First-principles data

We ran PBEsol on Ir vacancy diffusion along the Σ3(112)[1-10] symmetric tilt grain boundary in CsCl-type IrAl (remark: not checked against measurements) and found that its segregation energy from the same defect in bulk IrAl (negative if bound) is 0.36 eV.